| Crystal | Case | Method | Remark | ¹⁷O C_Q [MHz] | Quadrupolar asymmetry parameter ηQ |
|---|---|---|---|---|---|
| amorphous InGaZnO4 of low density (4.75 g/cm³) | O atom (bonded to 1 Ga and 3 Zn; 3.88 Å from the defect) at an O vacancy (charge +2; the missing O was bonded to 1 In, 1 Ga and 1 Zn; nearest metals Zn at 1.9 Å, In at 2.2 Å, Ga at 2.5 Å, Ga at 3.2 Å and Ga at 3.3 Å) | r²SCAN | such values missed their lab check; a learned potential made the glass | 2.22 | 0.80 |